Simulation summary

r2SCAN+rVV10 run on α-cristobalite SiO2(101) with 4.9 single silanols per nm², reaction O-Hf(OiPr)3* → O-Hf(OH)(OiPr)2* + MeCH=CH2 (alkene elimination; following O-H* + Hf(OiPr)4 → O-Hf(OiPr)3* + iPrOH; the grafted Hf is bonded to one O and one OH of the surface), 1.63 nm² cell (remark: not checked against measurements) finished: Ea = 1.62 eV, E(TS) − E(adsorbed products) = 1.03 eV
r2SCAN+rVV10 run on (2×1) Si(100) with one hydrogen atom chemisorbed on each atom of the surface dimers, etch step (*Si)2(*SiH)Si• + NF3(g) → (*Si)2(*SiH)SiF + NF2(g) (the dangling bond taking F from NF3), periodic slab with a lateral area of 1.18 nm² (remark: this method missed its lab check on barriers; semilocal DFT tends to lower or remove radicals' barriers) finished: Ea (from the adsorbed state) = 0.14 eV, TS energy relative to isolated reactants = -0.03 eV, E(TS) − E(adsorbed products) = 3.40 eV, overall reaction barrier, taken as the greatest climb from any state to a later one on the energy profile including desorption = 0.18 eV
HSE06-D3(BJ)//r2SCAN+rVV10 with a ωB97M-V cluster correction run on H-covered Ge(110) with one adatom bound to each topmost Ge, etch step (*Ge)(*GeH)2GeH + NH3(g) → (*GeH)2GeH(NH2) + *GeH (NH3 breaking the Ge-Ge back bond), periodic slab with a lateral area of 1.36 nm² (remark: r2SCAN+rVV10 missed its lab check on barriers) finished: Ea (from the adsorbed state) = 1.56 eV, TS energy relative to isolated reactants = 1.41 eV, Ea (reverse) = 0.56 eV, overall activation barrier ΔE‡ (largest uphill difference between any state and a subsequent one) = 1.56 eV